Computed values

| formula | case | functional | remark | result |
|---|---|---|---|---|
| CH3NC(CH3)O(a) → CH3C(O)NCH2(a) + H(a) on the Ir(111) facet | - | RPBE//rev-vdW-DF2 | - | Ea from the adsorbed reactant 1.03 eV |
| gaseous CH2 | name: methylene | B2GP-PLYP-D3(BJ)//ωB97X-D3(BJ) | the singlet is spin-contaminated, so the true gap may differ much | triplet-to-singlet electronic energy change 0.32 eV |